Simulation summary

LDA run on monoclinic O4 Ti1 V1 in P2₁/c, +1.5% (001) biaxial strain finished: volume = 9.9 Å³/atom